{"compound": "CuCo2Ru", "space_group": "I-4m2, #119", "method": "HSE06 hybrid DFT", "calculated band-gap energy [eV]": 0.00}
{"compound": "TaNb3Au8", "space_group": "Immm", "method": "r2SCAN meta-GGA", "theoretical density [g/cm^3]": 16.39, "mean NN distance [Å]": 2.703, "unit-cell edge length a [Å]": 4.657, "unit cell dimension b [Å]": 8.069, "length of lattice vector c [Å]": 10.97, "average nearest-neighbor distance around Nb (CN = 14) [Å]": 2.979}